reaction Ru(CH2CHCHCH2)(PhEt)* → Ru(CH2CHCHCH)(PhEt)* + H* on Ru(0001) precovered with 5.0 O per nm², 1.59 nm² cell, PhEt: ethylbenzene by optB88-vdW//rev-vdW-DF2 (remark: the same calculation in rev-vdW-DF2 missed its lab check on clean surfaces' barriers) → energy of the activated complex relative to the reactant in the gas phase -1.82 eV, transition-state energy relative to that on the clean surface, both referenced to the gas phase 1.04 eV